Calculated properties

When YIrSi (Pnma) is calculated with HSEsol, the calculated E_gap is 0.00 eV. In the lab, it shows a band gap of 0 eV (a metal, no gap).